Simulation summary

Q: What does r²SCAN on HSE06 geometries give for a pair made of a native oxygen interstitial and a native oxygen interstitial in hafnia (HfO2) (Pca21, orthorhombic) (charge -1, spin 1/2, about C1 symmetry, nucleus: O with 3 Hf at 2.04 to 2.17 Å, 2.51 Å from the atom with the most spin) (remark: this charge is never the stable one; the electron may be partly the host's own)?
A: The nuclear quadrupole coupling constant of ¹⁷O is 1.65 MHz and the Voronoi atomic spin population ρ is 0.038 electrons.

Task: estimate the r²SCAN on HSE06 geometries result for Ca on Al's site next to interstitial Cu in α-Al2O3 (R-3c) (charge -1, spin 1/2, about C3 symmetry, nucleus: O with 3 Al at 1.79 to 1.88 Å and 1 Cu at 2.10 Å, 2.46 Å from the atom with the most spin, mean of 3 alike) (remark: this charge is never the stable one; the sign means little, as η is near 1).
Answer: nuclear quadrupole coupling constant of ¹⁷O 1.99 MHz

Q: What does r²SCAN on HSE06 geometries give for a pair made of tin replacing gallium and iron replacing gallium in β-gallium(III) oxide (charge +1, spin 5/2, on the Ga site with 6 O at a mean 2.00 Å and the Ga site with 6 O at a mean 2.00 Å, about C1 symmetry, nucleus: O with 2 Ga at 1.89 to 2.13 Å, 1 Sn at 2.09 Å and 1 Fe at 2.10 Å, 2.1 Å from the atom with the most spin)?
A: The nuclear quadrupole coupling constant of ¹⁷O is -2.50 MHz and the Voronoi atomic spin population ρ is 0.078 electrons.

Q: What does r²SCAN on HSE06 geometries give for a pair made of zinc replacing indium and magnesium replacing indium in bixbyite indium(III) oxide (charge -1, spin 1/2, on the In site with 6 O at a mean 2.18 Å and the In site with 6 O at a mean 2.19 Å, about C1 symmetry, nucleus: O with 1 Zn at 2.10 Å, 1 Mg at 2.12 Å and 2 In at 2.14 to 2.20 Å, 2.87 Å from the atom with the most spin) (remark: this charge is never the stable one)?
A: The nuclear quadrupole coupling constant of ¹⁷O is -2.63 MHz and the Voronoi atomic spin population ρ is 0.052 electrons.